Calculated properties

Q: What does HSE06 ΔSCF on r2SCAN+rVV10 geometries give for a surface O atom (bonded to Si, and to Hf of the adsorbate; 0.3 Å below the adsorbate-free surface's top heavy atom; one of 2 alike) beside reacted Hf(OMe)4 (split into C3H9HfO3 (on O and Si) and CH3O (on Si)) on dried amorphous SiO2, with strained, exposed Si and 1.4 free OH per nm² (coverage 0.69 per nm²) (remark: its lab check passed, but had no case like this; one small patch, and a learned potential made the glass; the surface is metastable, as it has a lower form; other products may be lower)?
A: The BE(O 1s) relative to E_vac of the surface prior to adsorption (single-line experimental calibration) is 536.26 eV and the O 1s binding energy shift relative to the substrate peak is -1.90 eV.